amorphous Al2O3 with 7.2 OH per nm², MoO2Cl2 adsorbed on a full inhibitor layer of hexamethyldisilazane (bound by SiMe3(NHSiMe3) + H* → SiC3H9* + SiC3H11N; 2.7 per nm²), less one molecule per cell,, 1.11 nm² cell by r²SCAN+rVV10 (remark: one patch of a glass that a learned potential made; the slab has a lower form) → d_min(Mo_molecule–O_surface) 2.24 Å, d_min(O_molecule–Al_surface) 2.01 Å, height of the precursor's Mo relative to the undisturbed layer's topmost non-H atom -1.5 Å, net QTAIM (Bader) charge of the adsorbed species -0.21 e
amorphous MoO3 with 4.1 OH/nm² (model of the native oxide on Mo), MoO2Cl2 adsorbed, slab cell with a surface area of 1.46 nm² by r²SCAN+rVV10 (remark: one patch of a glass that a learned potential made) → d_min(Mo_molecule–O_surface) 2.22 Å, d_min(O_molecule–H_surface) 1.77 Å, maximum adsorption-induced Mo–O bond stretching in the molecule 4 %, net QTAIM (Bader) charge of the adsorbed species -0.01 e
a-SiO2 (4.1 OH/nm²), MoCl5 adsorbed on a full inhibitor layer of trimethoxy(propyl)silane (bound by Si(nPr)(OMe)3 + H* → SiC5H13O2* + CH4O; 2.8 per nm²), less one molecule per cell,, slab cell with a surface area of 1.45 nm² by r²SCAN+rVV10 (remark: one patch of a glass that a learned potential made; the slab has a lower form) → d_min(Mo_molecule–O_surface) 2.37 Å, height of the precursor's Mo relative to the undisturbed layer's topmost non-H atom -2.2 Å, net QTAIM (Bader) charge of the adsorbed species -0.08 e